## deprotonation of [Si(C₆H₅O₂)(OH)₃] to [Si(C₆H₄O₂)(OH)₃]⁻ and H⁺ in aqueous solution, ligand, in any protonation state: catecholate
r2SCAN-D4/SMD//B3LYP-D4 with no outer waters and a literature proton hydration energy results
remark: the same calculation in ωB97M-V/SMD missed its lab check; the method's mean absolute error on like measurements is 4.0 log units
dissociation constant (pKa, 25 °C): 4.1

## amorphous In-Ga-Zn-O (In:Ga:Zn = 1:1:2), In atom (bonded to 5 O; 2.78 Å from the defect) at interstitial H (charge -1; as a hydroxyl; nearest metals Zn at 2.5 Å, Zn at 2.5 Å, Zn at 2.6 Å, Ga at 2.7 Å and In at 2.8 Å)
r2SCAN results
remark: such values missed their lab check, which had only other elements; a learned potential made the glass; metals trap two of the electrons, and in HSE06 such forms are almost never as stable as charge +1; includes a lasting rearrangement of the glass
C_Q (e²qQ/h) of ¹¹⁵In: 249 MHz
EFG asymmetry parameter η: 0.89